First-principles data

rev-vdW-DF2 gives PbGeSe3 in No. 160 an energy of formation of -0.22 eV/atom.
PBE gives SnMn6P4 in No. 187 an energy of formation of -0.41 eV/atom.
PBEsol predicts that NaICl2 in No. 166 has an energy of formation of -0.95 eV/atom.
BLYP predicts that an isolated sheet of BiSbTe3 (remark: doubtful: it includes the strain energy of another functional's geometry) has an energy of formation of -0.15 eV/atom.
PBEsol predicts that Cu4Ru in No. 166 has an energy of formation of 0.13 eV/atom.
LDA predicts that In3Pd in No. 71 (remark: doubtful: it includes the strain energy of another functional's geometry) has an energy of formation of -0.23 eV/atom.
PBEsol gives titanium nitride an energy of formation of -1.98 eV/atom. In experiments on TiN (Fm-3m), the formation enthalpy is -337.86 kJ/mol (298 K).
PET-OMAD-S (machine-learned potential) gives Ga2Al3Sb5 in R3m an energy of formation of -0.12 eV/atom.
MS2 gives NbGe2 in I4/mmm an energy of formation of -0.38 eV/atom. In experiments on NbGe2 (P6222), the formation enthalpy is -20.8 kcal/mol (298 K).
PET-OMat-S (machine-learned potential) gives BiGaFe3 in No. 166 an energy of formation of 0.14 eV/atom.
PBE gives Nb2CoAlS2 in Pm an energy of formation of -0.64 eV/atom.
LDA predicts that Co2Ir in No. 164 (remark: not the ground state) has an energy of formation of 0.10 eV/atom.
r2SCAN predicts that MoHfN2 in No. 164 (remark: doubtful: it includes the strain energy of another functional's geometry) has an energy of formation of -0.93 eV/atom.
PBE gives Sn2LaNaO6 in No. 25 (remark: doubtful: it includes the strain energy of another functional's geometry) an energy of formation of -2.05 eV/atom.
rSCAN predicts that KNaVNbO6 in Pmmm (remark: doubtful: it includes the strain energy of another functional's geometry) has an energy of formation of -2.48 eV/atom.
PW91 predicts that Al2GaN3 in No. 156 (P3m1-type order, 33% pairs of dissimilar atoms) has an energy of formation of -1.28 eV/atom.